{"formula": "Sc5Fe2Au", "sg": "I4/mcm", "xc": "r2SCAN + SOC", "MAE per unit volume [MJ/m³]": -2.32, "magnetocrystalline anisotropy energy [meV per magnetic atom]": -1.2}
{"formula": "ZrCo5", "sg": "P6/mmm", "xc": "r2SCAN + SOC", "MAE per unit volume [MJ/m³]": 2.38, "magnetocrystalline anisotropy energy [meV per magnetic atom]": 0.23, "magnetocrystalline anisotropy field μ₀H_A [T]": 5.3}
{"formula": "Fe2CoIr5", "sg": "I4/mmm", "xc": "r2SCAN + SOC", "MAE per unit volume [MJ/m³]": -4.48, "magnetocrystalline anisotropy energy [meV per magnetic atom]": -1.0}
{"formula": "NbMnNi4", "sg": "C2/m", "xc": "r2SCAN + SOC", "MAE per unit volume [MJ/m³]": 0.12, "magnetocrystalline anisotropy energy [meV per magnetic atom]": 0.055}
{"formula": "Ti6CoNi", "sg": "I4/mmm", "xc": "r2SCAN + SOC", "MAE per unit volume [MJ/m³]": -0.014, "magnetocrystalline anisotropy energy [meV per magnetic atom]": -0.011}
{"formula": "NbV5Mn6", "sg": "Cmmm", "xc": "r2SCAN + SOC", "MAE per unit volume [MJ/m³]": 0.044, "magnetocrystalline anisotropy energy [meV per magnetic atom]": 0.0041}
{"formula": "V(CN2)F", "sg": "Cmcm", "xc": "r2SCAN + SOC", "MAE per unit volume [MJ/m³]": 0.14, "magnetocrystalline anisotropy energy [meV per magnetic atom]": 0.045}
{"formula": "V2RhAu", "sg": "P4/mmm", "xc": "r2SCAN + SOC", "MAE per unit volume [MJ/m³]": -1.35, "magnetocrystalline anisotropy energy [meV per magnetic atom]": -0.24}
{"formula": "Fe3Ir", "sg": "Pmmn", "xc": "r2SCAN + SOC", "MAE per unit volume [MJ/m³]": 5.83, "magnetocrystalline anisotropy energy [meV per magnetic atom]": 0.61}
{"formula": "V2NiAl", "sg": "P4/mmm", "xc": "r2SCAN + SOC", "MAE per unit volume [MJ/m³]": 0.072, "magnetocrystalline anisotropy energy [meV per magnetic atom]": 0.012}
{"formula": "Cr3Rh4Ga", "sg": "I4/mmm", "xc": "r2SCAN + SOC", "MAE per unit volume [MJ/m³]": -2.70, "magnetocrystalline anisotropy energy [meV per magnetic atom]": -0.61}
{"formula": "CrNi2Pd", "sg": "P4/mmm", "xc": "r2SCAN + SOC", "MAE per unit volume [MJ/m³]": -0.14, "magnetocrystalline anisotropy energy [meV per magnetic atom]": -0.045}
{"formula": "Ni14RuCu", "sg": "Amm2", "xc": "r2SCAN + SOC", "MAE per unit volume [MJ/m³]": 0.085, "magnetocrystalline anisotropy energy [meV per magnetic atom]": 0.0061}
{"formula": "scheelite GdVO4", "xc": "r2SCAN + SOC", "MAE per unit volume [MJ/m³]": -0.035, "magnetocrystalline anisotropy energy [meV per magnetic atom]": -0.016}
{"formula": "Li4CrSnO6", "sg": "C2", "xc": "r2SCAN + SOC", "MAE per unit volume [MJ/m³]": 0.0064, "magnetocrystalline anisotropy energy [meV per magnetic atom]": 0.0044}
{"formula": "V3Fe4Ga", "sg": "R-3m", "xc": "r2SCAN + SOC", "MAE per unit volume [MJ/m³]": -0.067, "magnetocrystalline anisotropy energy [meV per magnetic atom]": -0.0060}